r²SCAN run on rhombohedral Zr₂Ru₃Sb₂ (#160) finished: highest polar LO phonon frequency = 271 cm⁻¹
r²SCAN run on rhombohedral LiSr₃TaO₆ (#167) finished: highest polar LO phonon frequency = 677 cm⁻¹
r2SCAN+U and HSE06 run on orthorhombic NiFeO(PO₄) (#62) finished: highest polar LO phonon frequency = 1191 cm⁻¹
r²SCAN run on Sr4PdTi3O12 (P-1) finished: highest polar LO phonon frequency = 760 cm⁻¹
r2SCAN and r2SCAN+rVV10 run on Mg2In2Se4S (P-3m1) finished: highest polar LO phonon frequency = 323 cm⁻¹
r2SCAN and HSE06 run on monoclinic La₃Re₂O₁₀ (#12) finished: highest polar LO phonon frequency = 777 cm⁻¹
r²SCAN run on orthorhombic PbAl₂O₄ (#40) finished: highest polar LO phonon frequency = 950 cm⁻¹
r²SCAN run on OsGa2 (Fddd) finished: highest polar LO phonon frequency = 284 cm⁻¹
r2SCAN+U+rVV10 and HSE06 run on BiI3-type FeCl₃ finished: highest polar LO phonon frequency = 346 cm⁻¹
r2SCAN and r2SCAN+rVV10 run on Mg4TeSe3 (R3m) finished: highest polar LO phonon frequency = 339 cm⁻¹
r²SCAN run on La4Si2O7Se3 (I41/amd) finished: highest polar LO phonon frequency = 999 cm⁻¹
r2SCAN and r2SCAN+rVV10 run on Ba4OCl6 (P63mc) finished: highest polar LO phonon frequency = 374 cm⁻¹
r2SCAN and r2SCAN+rVV10 run on CaSb2F8 (C2/m) finished: highest polar LO phonon frequency = 602 cm⁻¹
r²SCAN run on CaGeO₃ wollastonite (#2) finished: highest polar LO phonon frequency = 957 cm⁻¹
r2SCAN+U and HSE06 run on orthorhombic LiMnP₃O₉ (#19) finished: highest polar LO phonon frequency = 1309 cm⁻¹
r²SCAN run on monoclinic Mg₆Se₅S (#12) finished: highest polar LO phonon frequency = 333 cm⁻¹
r2SCAN+U and HSE06 run on rhombohedral MnCrTi(PO₄)₃ (#161) finished: highest polar LO phonon frequency = 1281 cm⁻¹
r²SCAN run on tetragonal ordered Sr₀.₅Ca₀.₅MgF₄ (#82) finished: highest polar LO phonon frequency = 601 cm⁻¹
r²SCAN run on tetragonal TmVO₄ (#141) finished: highest polar LO phonon frequency = 976 cm⁻¹
r²SCAN run on NaSrBO3 (P21/c) finished: highest polar LO phonon frequency = 1365 cm⁻¹
r2SCAN and r2SCAN+rVV10 run on AuPS2 (Pm) finished: highest polar LO phonon frequency = 613 cm⁻¹
r²SCAN run on wurtz-kesterite Cu₂ZnSiS₄ finished: highest polar LO phonon frequency = 530 cm⁻¹
r²SCAN run on orthorhombic CuMgVO₄ (#63) finished: highest polar LO phonon frequency = 903 cm⁻¹
r2SCAN+U and HSE06 run on monoclinic CrSbO₅ (#15) finished: highest polar LO phonon frequency = 973 cm⁻¹